Computed values

At the DFT (r2SCAN) level, the (001) face of PtNi3 in No. 47 (terminated by Ni over Ni and Pt and, on the other side, terminated by Ni over Pt) shows a surface energy averaged over both terminations of 2.36 J/m^2 and a mean tensile surface stress averaged over in-plane directions of 1.5 N/m.
At the r2SCAN+rVV10 with HSE06 band edges level, N on Se's site in Mg3Te2Se in Cc (in the growth that favours it most) (remark: further charges may be stable) shows a defect formation energy at the valence band maximum (q = 0) of 2.10 eV and a defect formation energy at the valence band maximum (q = -1) of 2.77 eV.
According to hybrid DFT (HSE06), the (10-1) face of CdMg5O6 in No. 12 (terminated by O over Mg5CdO4, from the bulk band edges) has a conduction band minimum below the vacuum level of 0.99 eV.
At the hybrid DFT (HSE06) level, the (116) face of GaIn2As3 in No. 119 (terminated by GaIn2As3 over GaIn2As3, from the bulk band edges) shows a valence band maximum below the vacuum level of 5.17 eV.